{"compound": "one chromium atom on an unsupported 1T-phase PtS2 monolayer with one sulfur vacancy on the upper side", "method": "r²SCAN+rVV10", "remark": "this method missed its lab check; a lower state that displaces an atom of the sheet isn't counted", "binding energy (at its deepest site, against the free atom, positive if bound) [eV]": 3.33, "energy relative to bulk Cr (at its deepest site) [eV]": 0.42, "energy relative to an adatom on the pristine sheet (at its deepest site) [eV]": -1.41}
{"compound": "rutile cell of 8 TiO2 formula units with 2 Ti replaced with Al and 1 O atom removed", "system": "lowest arrangement found, (110) film strained 50% of the way to the lattice of IrO2, space group Cm, the ideal rutile cell's axes a ≤ b, single domain at 0 K and fixed strain", "method": "PBEsol", "remark": "the same calculation in r2SCAN+rVV10 missed its lab check; the cell is polar, so this may be a frozen ferroelectric's response; undoped rutile TiO2 comes out much too soft", "mean static permittivity": 49.4, "static permittivity normal to the film": 31.0, "static permittivity along a": 32.3, "static permittivity along b": 32.3, "static permittivity along c": 83.6}
{"compound": "m-HfO2", "system": "C_O, on O bonded to 3 Hf at 2.08 Å on average, magnetization 0 μB per cell at charge +4 and 1 μB per cell at charge +3, not the lowest-energy form at charge +4", "method": "DD-r²SCAN", "remark": "it has rearranged away from the named sites; such values missed their lab check", "vertical emission energy if radiative (electron capture at charge +4) [eV]": 2.40, "vertical photoionization energy (electron release from charge +3) [eV]": 5.25}
{"compound": "beta-Si3N4 (0001) surface, 6.0 NH2/nm² + 6.0 NH/nm²", "system": "reaction N-Ti(NMe2)3* + NH3 → N-Ti(NH2)(NMe2)2* + HNMe2 (co-reactant's ligand exchange; following N-H* + Ti(NMe2)4 → N-Ti(NMe2)3* + HNMe2; the grafted Ti is bonded to one NH of the surface), 1.50 nm² surface cell", "method": "transition-state theory on r²SCAN+rVV10", "remark": "this method missed its lab check on barriers", "log10 of the rate of crossing the barrier in s⁻¹ (from the gas at 1 Torr, per free site, 100 °C)": -2.5, "log10 of the rate of crossing the barrier in s⁻¹ (from the gas at 1 Torr, per free site, 200 °C)": -1.5, "log10 of the rate of crossing the barrier in s⁻¹ (from the gas at 1 Torr, per free site, 300 °C)": -0.8, "log10 of the rate of crossing the barrier in s⁻¹ (from the gas at 1 Torr, per free site, 400 °C)": -0.3, "log10 of the rate constant of crossing the barrier in s⁻¹ (from the adsorbed state, 100 °C)": 3.7, "log10 of the rate constant of crossing the barrier in s⁻¹ (from the adsorbed state, 200 °C)": 5.7}
{"compound": "amorphous In-Ga-Zn oxide (In:Ga:Zn = 3:1:2)", "system": "O atom (bonded to 3 In and 1 Zn; 2.82 Å from the defect) at interstitial H (charge +1; as a hydroxyl; nearest metals Zn at 2.3 Å, Ga at 2.4 Å, Zn at 2.7 Å, In at 2.8 Å and Ga at 2.9 Å)", "method": "HSE06 on r²SCAN geometries", "remark": "such values missed their lab check; a learned potential made the glass", "quadrupole coupling C_Q of ¹⁷O [MHz]": 1.42}
{"compound": "fully strained (unrelaxed in-plane) epitaxial Rh layer on Au(110)", "method": "rev-vdW-DF2", "remark": "the same calculation in r2SCAN+rVV10 missed its lab check on wetting; two layers have merged into one denser, buckled layer", "energy per atom to add monolayer 3 from the unstrained bulk metal [eV]": 0.23}
{"compound": "amorphous In-Ga-Zn oxide (In:Ga:Zn = 4:2:3)", "system": "O atom (bonded to 4 In; 3.80 Å from the defect) at an O vacancy holding one H (charge -1; as H on metal; the missing O was bonded to 3 In and 1 Zn; nearest metals In at 1.9 Å, In at 2.2 Å, In at 2.2 Å, In at 2.4 Å and Zn at 2.9 Å)", "method": "HSE06 on r²SCAN geometries", "remark": "such values missed their lab check; a learned potential made the glass; it may ionize in a larger cell; metals trap two of the electrons, and in HSE06 such forms are almost never as stable as charge +1", "quadrupole coupling C_Q of ¹⁷O [MHz]": 1.83}
{"compound": "MoSe2/WSe2/MoSe2 van der Waals heterostructure with the bottom-to-top stacking sequence AbA/BcB/CaC", "system": "sites labeled bottom to top, uppercase for anions and lowercase for cations, strained to the same lattice parameter", "method": "r²SCAN+rVV10", "remark": "not checked against measurements", "spacing between the facing atomic planes of layers 1 and 2 (from the bottom) [Å]": 3.269, "spacing between the facing atomic planes of layers 2 and 3 (from the bottom) [Å]": 3.264}
{"compound": "polar orthorhombic (Pca21) Hf0.5Zr0.5O2 with Mg on 3.12% of the cation sites and compensating vacancies on 1.56% of the O sites", "system": "stress-free, one quasi-random Zr16Hf15MgO63 cell, uniform polarization reversal through the tetragonal structure", "method": "r²SCAN+rVV10", "remark": "not checked against measurements", "switching barrier [meV per formula unit]": 48.3, "energy of the reversed state relative to the start, with the dopants left in place [meV per formula unit]": 10.4, "spontaneous polarization (half the charge switched along c) [μC/cm²]": 49.6}
{"compound": "diamond cubic Si", "space_group": "Fd-3m", "system": "Ni on Si's site, charge -2, spin 1, about C3v symmetry, nucleus: Si with 4 Si at 2.34 to 2.36 Å, 3.95 Å from the atom with the most spin, mean of 3 alike", "method": "DD-PBE0 on HSE06 geometries", "net spin on the atom (in its Voronoi cell) [electrons]": 0.005}
{"compound": "NbSi2", "space_group": "P6222", "system": "freestanding 0.37 nm (10-10) film, 5 atomic layers, symmetric Si termination, as-cut d_12 = 0.66 Å to the subsurface Si layer", "method": "r²SCAN", "remark": "not checked against measurements", "excess energy over the bulk crystal (0 K, surplus atoms referred to diamond Si) [eV/atom]": 0.826, "excess energy per nominal surface area (0 K, surplus atoms referred to diamond Si) [J/m²]": 1.67}
{"compound": "low-density amorphous InGaZnO4 (5.24 g/cm³)", "system": "Ga atom (bonded to 4 O; 3.37 Å from the defect) at an O vacancy (charge 0; the missing O was bonded to 2 In and 2 Zn; nearest metals In at 1.7 Å, Zn at 1.9 Å, In at 2.1 Å, Zn at 2.1 Å and Ga at 3.4 Å)", "method": "LAK on r²SCAN geometries", "remark": "such values missed their lab check; a learned potential made the glass", "quadrupole coupling C_Q of ⁷¹Ga [MHz]": 23.8}
{"compound": "gas-phase dissociation ZrMeCl2⁻ → ZrMeCl + Cl⁻", "method": "ωB97M-V//ωB97X-D3(BJ)", "remark": "not checked against measurements; a ground state's spin is unsure", "dissociation energy at 0 K [eV]": 2.91}
{"compound": "substitutional C at a top-layer Ni site of the Ni-terminated δ-Ni2Si(100) surface", "system": "C relaxes to an off-site position, axes chosen so that b < a < c", "method": "BEEF-vdW on rescaled rev-vdW-DF2 geometries", "remark": "the same calculation in rev-vdW-DF2 missed its lab check on pure metals; the clean slab may be magnetic", "substitution energy (C taken from gaseous CH4 minus 2 H2, Ni returned to ferromagnetic solid Ni) [eV]": 3.26}
{"compound": "reaction iPr-dad* → CH3CH(CH3)NCHCHNC(CH3)CH3* + H* on Al/Ni-terminated NiAl(110)", "system": "iPr-dad: 1,4-diisopropyl-1,4-diazabutadiene", "method": "r²SCAN+rVV10//rev-vdW-DF2", "remark": "not checked against measurements", "reaction energy (each species adsorbed separately) [eV]": -0.02}
{"compound": "F-terminated α-Al2O3(0001) with a bridging F coverage of 15.3 nm⁻²", "system": "surface Al atom (bonded to 3 F and 3 O; 0.8 Å below the surface's top heavy atom; one of 14 alike)", "method": "r²SCAN ΔSCF on r²SCAN+rVV10 geometries", "remark": "its lab check passed, but had no case like this; its calibration, in a metal, may not carry over", "core-level Al 2p3/2 binding energy (from the vacuum level, calibrated to one measured line) [eV]": 81.78}
{"compound": "gas-phase dissociative ionization e⁻ + MgCl(NHMe) → Mg(NHMe)⁺ + Cl + 2 e⁻", "method": "ωB97M-V//ωB97X-D3(BJ)", "remark": "not checked against measurements", "thermochemical threshold energy at 0 K [eV]": 11.84}
{"compound": "an isolated pair of neutral Ge and Tl atoms", "system": "lowest electronic state found, head-on collision, by centre-of-mass energy", "method": "scalar-relativistic CCSD(T)", "remark": "not checked against measurements", "distance of closest approach (at 300 eV) [Å]": 0.933}
{"compound": "amorphous Y2Si2O7", "system": "reaction Y-O + H2O → Y-OH + H-O of one molecule with one Y-O bond, at one 2.31 Å bond picked as typical, with the attacked Y bonded to 7 O, and the leaving O to 1 Si and 2 Y at angles of 87° and 127° to the bond", "method": "r²SCAN on r²SCAN+rVV10 geometries", "remark": "barely checked against measurements; a learned potential made the glass; other bonds change too; probably about 0.2 eV too low, to judge by coupled cluster on molecules; the search is unsure in glasses with a metal; the highest of 2 saddles; the H passes by way of another atom; includes the molecule's move from another atom, where it may react more easily; the attacked bond doesn't fully break", "activation barrier (from the molecule's lowest state beside the bond) [eV]": 0.76}
{"compound": "aqueous reaction of HF with Si(NHSiH3)F2–NHSiH3 (a molecular model of silicon nitride) to cleave the Si–N linkage", "system": "3 additional explicit waters, etchant concentration 1 mol/L, associative mechanism, alternative to the lowest-energy path located", "method": "ωB97M-V/SMD//B3LYP-D4", "remark": "this method missed its lab check; ωB97M-V's Si-N barriers are far below those from measured etch rates", "Gibbs energy barrier at 25 °C (largest rise from the reactants or any minimum reached first) [kJ/mol]": 40.1}
{"compound": "reaction GaH2(AsH3)(g) → GaH2(g) + AsH3(g)", "method": "ωB97M-V//ωB97X-D3(BJ)", "remark": "not checked against measurements", "bond dissociation energy at 0 K [eV]": 0.28}
{"compound": "Ba in place of Al at the 180° domain wall on (10-10) in wurtzite AlN", "system": "the zigzag inversion boundary IDB*, charge -1, one defect per 93 Å² of wall, wall moving held flat", "method": "r²SCAN+rVV10", "remark": "not checked against measurements", "barrier for the same area of wall without the defect [eV]": 3.109}
{"compound": "N-decorated O vacancy near the interface of amorphous Al2O3 on amorphous InGaZnO4", "system": "d_int = 0.4 Å (in a-Al2O3, from interface #2)", "method": "HISS", "remark": "one site in one model; includes a wider rearrangement of the stack; an unsure charge correction; a lower structure may be missing; not checked against measurements", "binding energy (positive if bound) relative to a free N atom (charge +2 before and after) [eV]": 2.23, "binding energy (positive if bound) relative to a free N atom (Fermi level at the VBM of amorphous InGaZnO4) [eV]": 6.95, "binding energy (positive if bound) relative to a free N atom (Fermi level at mid-gap of amorphous InGaZnO4) [eV]": 3.40, "binding energy (positive if bound) relative to a free N atom (Fermi level at the CBM of amorphous InGaZnO4) [eV]": 5.11}
{"compound": "InGaZnO4:Ta (R3m, 25% substitution on the Zn site, [Ta] = 3.1×10²¹ cm⁻³)", "system": "crystal with separate Ga and Zn layers, neutral dopants in a periodic supercell, undoped r2SCAN lattice parameters, C_s site symmetry, without SOC", "method": "LAK on r²SCAN geometries", "remark": "not checked against measurements; another form is close in energy, and other methods may prefer it; the Fermi level is uncertain", "Fermi level above the conduction band edge [eV]": 2.504}
{"compound": "a-In–Ga–Zn–O with cation ratio In:Ga:Zn = 5:1:6", "system": "O atom (bonded to 2 In, 1 Ga and 1 Zn; 3.26 Å from the defect) at an O vacancy (charge +2; the missing O was bonded to 1 In and 3 Zn; nearest metals Zn at 2.0 Å, In at 2.3 Å, Zn at 2.4 Å, Zn at 2.5 Å and In at 3.6 Å)", "method": "r²SCAN", "remark": "not checked against measurements; a learned potential made the glass; without the cell's charged background, about 0.2 eV higher per unit of positive charge; with the core hole its sign may differ", "initial-state O 1s binding-energy shift (relative to its element's mean in the defect-free film) [eV]": 0.46, "initial-state O 1s binding-energy shift (relative to the same atom without the defect) [eV]": 0.27}
{"compound": "reaction Mo((CH3)3CN)2* → Mo((CH3)3CN)* + (CH3)3CN* on Si-terminated tetragonal MoSi2(112)", "method": "rev-vdW-DF2", "remark": "this method missed its lab check; the saddle has no imaginary mode on a rigid slab; a much lower path may exist", "activation barrier from the adsorbed reactant [eV]": 1.24}
{"compound": "the gas-phase reaction Ru(PhEt)(cod) → Ru(PhEt) + cod", "system": "PhEt: ethylbenzene, cod: 1,5-cyclooctadiene", "method": "a collision-limit estimate on r²SCAN-D4//PBE0-D3(BJ)", "remark": "not checked against measurements", "log10 of an upper bound on the high-pressure rate constant in s⁻¹ (200 °C)": -20.0, "log10 of an upper bound on the high-pressure rate constant in s⁻¹ (300 °C)": -12.8, "log10 of an upper bound on the high-pressure rate constant in s⁻¹ (400 °C)": -7.7}
{"compound": "tetragonal GeO2", "system": "nearest-neighbor H_i–Ga_Ge pair, charge 0, C1 symmetry, local vibrational mode: the 3rd highest of 3, a bend or wag of H across its bond to O", "method": "PBEsol at r²SCAN's lattice", "remark": "may lie within the host's longitudinal optical band", "harmonic wavenumber [cm-1]": 869}
{"compound": "gaseous NiCl2(py)⁻", "system": "doublet, anion of: dichloro(pyridine)nickel", "method": "ωB97X-D3(BJ)", "zero-point energy [eV]": 2.531}
{"compound": "NbAs", "space_group": "I41md", "system": "isolated [100] nanowire with a diameter of 0.44 nm, made, 3 atoms per unit cell, composition NbAs2", "method": "RPBE on rescaled r²SCAN geometries", "largest atomic magnetic moment [μB]": 0.89, "lowest atomic magnetic moment (negative if opposed to the largest) [μB]": -0.08, "net sum of the atomic magnetic moments (per 3-atom cell) [μB]": 0.73}
{"compound": "ZrO2 in the polar orthorhombic Pca2_1 phase", "system": "(111)-oriented film under 0% epitaxial (biaxial) strain, coherent switching in which polar and spacer layers interchange", "method": "r²SCAN+rVV10", "remark": "not checked against measurements", "switching barrier [meV per formula unit]": 42.6, "spontaneous polarization (half the charge switched along c) [μC/cm²]": 53.7, "spontaneous polarization (normal to the film) [μC/cm²]": 31.3}
{"compound": "gas-phase dissociation InH3(PMe3)⁻ (in loosely held pieces) → InH2(PMe3) + H⁻", "method": "ωB97M-V//ωB97X-D3(BJ)", "remark": "not checked against measurements; the ion is at best metastable; a dipole-bound anion wouldn't show in this basis", "dissociation energy at 0 K [eV]": 2.33}